DFT results

PbPdO₂ (lead palladium oxide) [Imma], Ag incorporated on the Pd sublattice, sublattice concentration 1/8; r2SCAN; electronic density of states near the Fermi level (within about 0.4 eV): 0.210 states/eV per atom
TaNbWRu [F4̄3m], (110) facet, 4.5 Å thick film; r²SCAN+SOC; electronic density of states near the Fermi level (within about 0.2 eV): 1.041 states/eV per atom
NaBaIrH₆ [F4̄3m], neutral antisite Na on the Ir sublattice, relative to the pure elements, supercell of 72 atoms; PET-OMat-S (machine-learned potential); defect formation enthalpy ΔH_f: 5.1 eV
MgIrP [P2₁/c], Rh incorporated on the Ir sublattice, sublattice concentration 1/8; PET-OMat-S (machine-learned potential); substitutional energy: -0.3 eV
BaIrRh₂In₄ [C2/m]; HSE06; electronic density of states near the Fermi level (within about 0.4 eV): 0.423 states/eV per atom
NbTi5Si6 [Immm], As substituting for Si (site 1 of 3), 1 in 12; PET-OMat-S (machine-learned potential); substitutional energy: 0.1 eV
ScGe2TaO8 [I-4], W substituting for Ta, 1 in 4; SOGGA; total magnetic moment per cell: 0.998 μB; maximum local spin moment: 0.739 μB
TiAlN₂ [I4̄2d], neutral Al vacancy, cell size N_atoms = 32; LDA; electronic density of states near the Fermi level (within about 0.4 eV): 0.428 states/eV per atom